Simulation summary

r2SCAN shifted to the HSE06 gap gives AgBiCu2F8 [No. 97] a refractive index at 589 nm (across c) of 1.70 and a refractive index at 589 nm (along c) of 1.74. r2SCAN shifted to the HSE06 gap+SOC gives LaBiO2Cl2 [P4mm] a refractive index at 589 nm (across c) of 2.32 and a refractive index at 589 nm (along c) of 2.20.